Simulation summary

r2SCAN meta-GGA predicts that CaCu$_{5}$ (space group #155) has a second-order elastic constant C$_{11}$ of 95.2 GPa, a second-order elastic constant C$_{12}$ of 87.7 GPa, a second-order elastic constant C$_{13}$ of 76.3 GPa, a second-order elastic constant C$_{33}$ of 154 GPa, a second-order elastic constant C$_{44}$ of 21.4 GPa and a second-order elastic constant C$_{14}$ of -4.7 GPa.